{"compound": "ordered Sn0.125Ge0.875", "space_group": "Cm", "system": "+1% biaxial strain in the (001) plane", "method": "CHGNet 0.3.0 (machine-learned potential)", "volume [Å³ per atom]": 25.4}
{"compound": "Sr2HfTiO6", "space_group": "Amm2", "system": "+1.2% shear strain between [001] and [100]", "method": "DFT-PBE", "energy relative to the unstrained structure [meV atom⁻¹]": 0.469, "shear stress [GPa]": 0.937}
{"compound": "AlGaS3", "space_group": "R3c", "method": "DFT-PBE", "electron effective mass m* [m0]": 0.15}
{"compound": "CaMg2Sb2", "space_group": "P-3m1", "system": "+2.4% biaxial strain in the (10-10) plane", "method": "DFT-PBEsol", "remark": "without LO-TO splitting", "highest-frequency Γ mode without LO–TO splitting [1/cm]": 237}
{"compound": "ordered In0.5Ga0.5Se", "system": "atomically thin sheet, +1.5% biaxial strain in its plane", "method": "DFT (r2SCAN)", "remark": "doubtful", "conduction band minimum below the vacuum level [eV]": 4.54}
{"compound": "In4Sb2STe8", "space_group": "C2/m", "system": "on the lattice of Bi4Sb2STe8", "method": "r2SCAN+rVV10", "average nearest-neighbor distance [Å]": 2.870, "⟨d⟩ from the In site to its 6 NNs [Å]": 2.971}
{"compound": "wurtzite lithium bromide", "method": "CHGNet 0.3.0 (machine-learned potential)", "lowest ω_opt(Γ) (< 0 if imaginary) [1/cm]": 29.58}
{"compound": "TaGe", "space_group": "F-43m", "method": "PET-OMat-S (machine-learned potential)", "remark": "without LO-TO splitting", "highest-frequency Γ mode without LO–TO splitting [1/cm]": 232}